Calculated properties

* Zn₆SSe₅ (space group R3): GGA-PBEsol average electron effective mass 0.11 m_e
* BaPbO2 (space group P4/mmm): r²SCAN average electron effective mass 0.21 m_e
* LaYGa2O6 (space group P4/mmm): r²SCAN average electron effective mass 0.56 m_e
* WMoO6 (space group P21/m), +2% biaxial strain in the (001) plane: WC average electron effective mass 0.68 m_e
* Ga4Al2SbPAs4 (space group C2): GGA-PBEsol average electron effective mass 0.06 m_e
* B2AsPO8 (space group I-4): LDA+U average electron effective mass 1.61 m_e
* cubic potassium zinc fluoride: MS2 average electron effective mass 0.44 m_e
* H₂ZnSiO₄ (space group Pm): GGA-PBEsol average electron effective mass 0.36 m_e
* Li₄YTaO₆ (space group C2), +1.6% uniaxial strain parallel to [100]: GGA-PBE average electron effective mass 0.86 m_e
* Sn₂S₃Se (space group Imm2), +1.2% uniaxial strain parallel to [100]: GLLB-SC average electron effective mass 0.43 m_e
* HfGe₂SiO₈ (space group Pmmm): GGA-PBE average electron effective mass 0.30 m_e
* cubic potassium hexabromostannate, at the lattice parameters of K₂SeBr₆: GGA-PBE average electron effective mass 0.29 m_e
* Al₄AsSb₃ (space group R3m): r²SCAN average electron effective mass 0.14 m_e
* Pb2OF5 (space group C2/m): LAK average electron effective mass 0.45 m_e
* Cu₂WS₂Se₂, 2D sheet, biaxial in-plane strain ε = -0.8%: PW91 average electron effective mass 1.13 m_e
* Li2SbNbO6 (space group R3): GGA-PBEsol average electron effective mass 0.74 m_e
* anatase hafnia: GLLB-SC average electron effective mass 0.74 m_e
* silica (space group C2/c), uniaxial strain ∥ [100]: -2.25%, transverse dimensions constant: GLLB-SC average electron effective mass 0.58 m_e; vs expt.: SiO2 (amorphous): electron mass 0.5 m_e (film, tunnelling effective mass, thermally grown thin oxide, Fowler-Nordheim tunnelling)
* SrPbF₄ (space group R3̄m), (0001) in-plane biaxial strain of +2%: GGA-PBE average electron effective mass 0.62 m_e
* calcite (calcium carbonate): DFT-LDA average electron effective mass 1.79 m_e
* NaCrSe₂ (space group C2/m), under 1 GPa pressure: mBJ (remark: not the ground state; doubtful) average electron effective mass 0.90 m_e
* HfSi₃C₄ (space group P3m1), under 15 GPa pressure: r²SCAN (remark: doubtful) average electron effective mass 0.79 m_e
* GeSi₁₁ (space group Cm): GGA-PBE (remark: doubtful) average electron effective mass 0.27 m_e
* Pb₂HfTiO₆ (space group Imm2): PBEsol+U average electron effective mass 0.30 m_e
* arsenic triiodide (space group R3̄), under 1.5 GPa pressure: PBEsol+D3 average electron effective mass 0.41 m_e
* ZrSnGe₃SiN₈ (space group Pm): GGA-PBE average electron effective mass 0.29 m_e
* Hf3TiS8 (space group P2/m), on the lattice of Hf3ZrS8: GLLB-SC (remark: doubtful) average electron effective mass 0.90 m_e
* NaNbSe₂ (space group P6₃/mmc), (0001) in-plane biaxial strain of +2.4%: r²SCAN average electron effective mass 0.63 m_e
* ZrO2 (space group P42/nmc), +1.12% shear strain between [110] and [001]: GGA-PBE average electron effective mass 0.81 m_e
* BaCaHf2O6 (space group P4/mmm): r²SCAN average electron effective mass 0.49 m_e
* In₂Ga₂SeTe₃ (space group Fmm2), (100) in-plane biaxial strain of +1.5%: r²SCAN average electron effective mass 0.20 m_e
* InAl₃N₄ (space group P3m1), (0001) in-plane biaxial strain of -1%: GGA-PBEsol average electron effective mass 0.29 m_e